Computed values

| crystal | case | theory | remark | result |
|---|---|---|---|---|
| ligand-exchange pathway from CuI + SiH2Cl2 to CuCl + SiH2ClI in the gas phase | - | CCSD(T)//ωB97X-D3(BJ) | not checked against measurements; the saddle lies below the separated products; its basis overbinds saddles with such heavy atoms, so the barrier is probably too low | enthalpy of activation at 298 K (singlet pathway, from separated reactants) 1.8 kJ/mol |
| the gas-phase oxidative addition Rh(acac) + NH3 → RhH(acac)(NH2) | acac: acetylacetonate | PBE0-D3(BJ)//ωB97X-D3(BJ) | the same calculation in ωB97M-V missed its lab check on activation energies; a ground state's spin is unsure | enthalpy of activation at 298 K (singlet pathway, from separated reactants) -12.2 kJ/mol |
| gas-phase reaction PH2(OMe) → PH + MeOH | - | r²SCAN-D4//PBE0-D3(BJ) | not checked against measurements; the products need a change of spin | enthalpy of activation at 298 K (one step) 254.7 kJ/mol |
| gas-phase protolysis Ni(CH2CHCH2)Cp + N2H4 → Ni(CH2CHCH2)(NH2NH) + CpH | - | ωB97M-V//ωB97X-D3(BJ) | this method missed its lab check on activation energies | enthalpy of activation at 298 K (singlet pathway, from separated reactants) 107.4 kJ/mol |
| gas-phase reaction MoH2Cp2 + Si(O)(OSiH3)2 → MoH(OSiH(OSiH3)2)Cp2 | second reactant: a molecular model of a silanone, which is an Si=O; surface modeled: silica | PBE0-D3(BJ)//ωB97X-D3(BJ) | not checked against measurements | enthalpy of activation at 298 K (singlet pathway, from separated reactants) -36.4 kJ/mol |
| gas-phase reaction GaMe2(NHtBu) → GaMe2(NH2) + Me2C=CH2 | - | ωB97M-V//PBE0-D3(BJ) | not checked against measurements | enthalpy of activation at 298 K (one step) 291.4 kJ/mol; activation Gibbs energy ΔG‡ at 298 K and 1 bar for a single step 289 kJ/mol; activation Gibbs energy ΔG‡ at 500 K and 1 bar for a single step 289 kJ/mol; activation Gibbs energy ΔG‡ at 700 K and 1 bar for a single step 288 kJ/mol |
| gas-phase reaction HfH4 + NH3 → HfH3(NH2) + H2 | - | PBE0-D3(BJ) | not checked against measurements; the reactants first form a complex; the barrier from the reactants' complex may be much higher | ΔH^‡ at 298 K for one step, referenced to isolated reactants -33.4 kJ/mol; ΔS_act at 298 K, 1 bar (one step, reactants at infinite separation) -120 J/(mol K) |
| gas-phase reaction AsH2(hmds) → AsH + SiMe3(NHSiMe3) | hmds: bis(trimethylsilyl)amido | PBE0-D3(BJ) | not checked against measurements; the products need a change of spin | enthalpy of activation at 298 K (one step) 177.0 kJ/mol; ΔS‡ (298 K, 1 bar), one step 4 J/(mol K) |
| gas-phase reaction SiHMe(OEt)2 + H2O → SiHMe(OH)(OEt) + EtOH | - | PBE0-D3(BJ) | not checked against measurements; the barrier from the reactants' complex may be much higher | ΔH^‡ at 298 K for one step, referenced to isolated reactants 84.0 kJ/mol; ΔS_act at 298 K, 1 bar (one step, reactants at infinite separation) -167 J/(mol K) |
| gas-phase reaction Ti(CH3)2Cp2 → TiCp2 + C2H6 | - | CCSD(T)//PBE0-D3(BJ) | the same calculation in ωB97M-V missed its lab check on main-group barriers; the products need a change of spin | activation enthalpy at 298 K (one step) 157.3 kJ/mol |
| gas-phase reaction Sr(OiPr)2 → SrH(OiPr) + Me2CO | - | ωB97M(2)//ωB97M-V | not checked against measurements; the saddle lies below the separated products | enthalpy of activation at 298 K (one step) 125.8 kJ/mol |
| gas-phase H2O activation by IrH(CO)3 through oxidative addition to yield IrH2(OH)(CO)3 | - | r²SCAN-D4//ωB97X-D3(BJ) | the same calculation in ωB97M-V missed its lab check on activation energies | enthalpy of activation at 298 K (singlet pathway, from separated reactants) 116.2 kJ/mol |
| SiCl3 + NH3 abstraction channel of the gas-phase SiHCl3 + NH2 reaction | - | r²SCAN-D4//ωB97X-D3(BJ) | the same calculation in ωB97M-V missed its lab check on activation energies | H(TS) − H(separated reactants) at 298 K on the doublet (S = 1/2) surface -3.9 kJ/mol |
| gas-phase reaction MoOF4 + cyclo[OSiH2OSiH2OSiH2OSiH2] → MoO(OSiH2OSiH2OSiH2OSiH2F)F3 | second reactant: a molecular model of a siloxane ring of four Si; surface modeled: silica | r²SCAN-D4//ωB97X-D3(BJ) (ωB97X-V for some structures) | not checked against measurements | enthalpy of activation at 298 K (singlet pathway, from separated reactants) 20.2 kJ/mol |
| protolysis reaction MoCl4(g) + HN(CH3)2(g) → Mo(N(CH3)2)Cl3(g) + HCl(g) | - | PBE0-D3(BJ)//ωB97X-D3(BJ) | the same calculation in ωB97M-V missed its lab check on activation energies | ΔH‡(298 K) relative to separated reactants on the triplet surface 24.6 kJ/mol |
| the gas-phase reaction Pb(NEt2)2 → Pb(NHEt)(NEt2) + C2H4 | - | r²SCAN-D4//PBE0-D3(BJ) | not checked against measurements | enthalpy of activation at 298 K (one step) 222.2 kJ/mol |
| gas-phase reaction AuMe3(PMe3) + NH3 → AuMe2(NH2)(PMe3) + CH4 | - | ωB97M-V//PBE0-D3(BJ) | not checked against measurements; the barrier from the reactants' complex may be much higher | ΔH^‡ at 298 K for one step, referenced to isolated reactants 169.7 kJ/mol; ΔG‡ (298 K, 1 bar), one step, relative to separated reactants 213 kJ/mol; ΔG‡ (500 K, 1 bar), one step, relative to separated reactants 243 kJ/mol; ΔG‡ (700 K, 1 bar), one step, relative to separated reactants 271 kJ/mol |
| gas-phase reaction Al(N(CH3)2)2(iPr-amd) → AlH(N(CH3)2)(iPr-amd) + CH3NCH2 | iPr-amd: N,N'-diisopropylacetamidinate | rev-vdW-DF2//PBE0-D3(BJ) | the same calculation in ωB97M-V missed its lab check on main-group barriers | activation enthalpy at 298 K (one step) 194.3 kJ/mol |
| the gas-phase reaction Sb(NEt2)3 + NH3 → Sb(NH2)(NEt2)2 + HNEt2 | - | PBE0-D3(BJ) | not checked against measurements; the barrier from the reactants' complex may be much higher | ΔH^‡ at 298 K for one step, referenced to isolated reactants 64.8 kJ/mol; ΔS_act at 298 K, 1 bar (one step, reactants at infinite separation) -170 J/(mol K) |
| the gas-phase reaction WO2F2 + H2 → WO2HF + HF | - | ωB97M-V//PBE0-D3(BJ) | not checked against measurements | ΔH^‡ at 298 K for one step, referenced to isolated reactants 139.3 kJ/mol; ΔG‡ (298 K, 1 bar), one step, relative to separated reactants 173 kJ/mol; ΔG‡ (500 K, 1 bar), one step, relative to separated reactants 198 kJ/mol; ΔG‡ (700 K, 1 bar), one step, relative to separated reactants 223 kJ/mol |
| PtCl(CO)2 + CH3Cl abstraction channel of the gas-phase PtCl2(CO)2 + CH3 reaction | - | PBE0-D3(BJ)//ωB97X-D3(BJ) | the same calculation in ωB97M-V missed its lab check on activation energies; strong spin-orbit coupling is left out | H(TS) − H(separated reactants) at 298 K on the doublet (S = 1/2) surface 44.0 kJ/mol |
| gas-phase reaction Al(CH3CH(CH2)CH3)2(Me-amd) → Al(CH3CH(CH2)CH3)(Me-amd)(CH3) + CH3CHCH2 | Me-amd: N,N'-dimethylacetamidinate | rev-vdW-DF2//PBE0-D3(BJ) | the same calculation in ωB97M-V missed its lab check on main-group barriers | activation enthalpy at 298 K (one step) 195.9 kJ/mol |
| gas-phase reaction ZnMe2 + H2S → ZnMe(SH) + CH4 | - | r²SCAN-D4//PBE0-D3(BJ) | not checked against measurements; the barrier from the reactants' complex may be much higher | ΔH^‡ at 298 K for one step, referenced to isolated reactants 57.3 kJ/mol |
| gas-phase reaction B(iPr)Cl2 → BHCl2 + propene | - | PBE0-D3(BJ) | the same calculation in ωB97M-V missed its lab check | enthalpy of activation at 298 K (one step) 162.0 kJ/mol; ΔS‡ (298 K, 1 bar), one step -16 J/(mol K) |